Ti (space group P63/mmc), cleavage on the (11-20) plane, cut between atomic planes 1.47 Å apart by DFT-r2SCAN (remark: in r2SCAN the structure is unstable, or nearly so, even before it's strained; r2SCAN probably overstates the clean faces' magnetism) -> traction (at a rigid opening of 0.15 Å) 9.79 GPa, traction (at a rigid opening of 0.3 Å) 15.5 GPa, traction (at a rigid opening of 0.65 Å) 20.9 GPa, traction (at a rigid opening of 0.8 Å) 19.1 GPa, traction (at a rigid opening of 1.05 Å) 18.7 GPa, traction (at a rigid opening of 1.4 Å) 15.9 GPa
scandium nitride (space group Fm-3m), decohesion between adjacent (100) planes, cleavage across an interplanar gap of 2.25 Å, exposing Sc and N atoms on each side by DFT-r2SCAN -> traction (at a rigid opening of 1.4 Å) 8.44 GPa, traction (at a rigid opening of 1.9 Å) 4.10 GPa, traction (at a rigid opening of 2.6 Å) 1.54 GPa, traction (at a rigid opening of 3.6 Å) 0.43 GPa
alumina (space group R-3c), (01-12) cleavage through a layer of interstitial H, corundum structure, 4.1 H/nm² (1 per primitive surface cell), charge-neutral cell, cleaved between atomic planes spaced 1.35 Å apart, both surfaces O-terminated by DFT-r2SCAN -> traction (at a rigid opening of 2.2 Å) 3.28 GPa
tantalum phosphide (space group I41md), decohesion between adjacent (100) planes, NbAs-type structure, a cut that shares one atomic plane's atoms between the two sides, with P outermost on one side and Ta and P on the other by DFT-r2SCAN (remark: r2SCAN probably overstates the clean faces' magnetism) -> traction (at a rigid opening of 0.15 Å) 20.5 GPa, traction (at a rigid opening of 0.3 Å) 33.3 GPa, traction (at a rigid opening of 0.45 Å) 40.1 GPa, traction (at a rigid opening of 0.6 Å) 42.5 GPa, traction (at a rigid opening of 0.8 Å) 41.1 GPa, traction (at a rigid opening of 1.05 Å) 35.4 GPa
TiAl3 (space group I4/mmm), cleavage on the (101) plane, D022 structure, cut between atomic planes 0.87 Å apart, with Al outermost on both sides by DFT-r2SCAN (remark: r2SCAN probably overstates the clean faces' magnetism) -> traction (at a rigid opening of 0.15 Å) 11.2 GPa, traction (at a rigid opening of 0.3 Å) 18.4 GPa, traction (at a rigid opening of 0.45 Å) 22.7 GPa, traction (at a rigid opening of 0.6 Å) 24.8 GPa, traction (at a rigid opening of 0.71 Å) 25.2 GPa, traction (at a rigid opening of 0.8 Å) 24.9 GPa
iridium (space group Fm-3m), (111) cleavage through a layer of interstitial O, 1 O per 4 primitive in-plane unit cells (planar density 3.91 × 10¹⁴ cm⁻²), electrically neutral cell, fracture plane between layers initially 2.22 Å apart by DFT-r2SCAN -> traction (at a rigid opening of 0.25 Å) 27.9 GPa, traction (at a rigid opening of 0.36 Å) 29.8 GPa, traction (at a rigid opening of 0.45 Å) 29.2 GPa, traction (at a rigid opening of 0.65 Å) 24.7 GPa, traction (at a rigid opening of 0.9 Å) 18.0 GPa, traction (at a rigid opening of 1.4 Å) 8.70 GPa
rhodium (space group Fm-3m), cleavage along a (111) plane doped with Y at Rh sites, 1 Y per 4 primitive in-plane unit cells (planar density 4.0 × 10¹⁴ cm⁻²), electrically neutral cell, fracture plane between layers initially 2.19 Å apart by DFT-r2SCAN (remark: r2SCAN probably overstates the clean faces' magnetism) -> traction (at a rigid opening of 0.25 Å) 23.9 GPa, traction (at a rigid opening of 0.45 Å) 28.9 GPa, traction (at a rigid opening of 0.5 Å) 29.1 GPa, traction (at a rigid opening of 0.65 Å) 28.1 GPa, traction (at a rigid opening of 0.9 Å) 23.9 GPa, traction (at a rigid opening of 1.4 Å) 14.4 GPa
lithium tantalate (space group R3c), decohesion between adjacent (10-11) planes, LiNbO3 structure type, corrugated cleavage plane, 0.60 Å interlock, both surfaces O-terminated by DFT-r2SCAN (remark: this cut was chosen for its relaxed work, and a flat one may break fewer bonds) -> traction (at a rigid opening of 1.05 Å) 30.8 GPa, traction (at a rigid opening of 1.4 Å) 23.5 GPa, traction (at a rigid opening of 1.9 Å) 14.2 GPa, traction (at a rigid opening of 2.6 Å) 6.04 GPa, traction (at a rigid opening of 3.6 Å) 1.64 GPa
Cu3Sn (space group Pmmn), cleavage on the (001) plane, D0a structure, axes b < c < a, cut between atomic planes 1.51 Å apart, with Sn outermost on both sides by DFT-r2SCAN -> traction (at a rigid opening of 1.05 Å) 9.11 GPa, traction (at a rigid opening of 1.4 Å) 6.40 GPa, traction (at a rigid opening of 1.9 Å) 4.08 GPa, traction (at a rigid opening of 2.6 Å) 1.70 GPa, traction (at a rigid opening of 3.6 Å) 0.57 GPa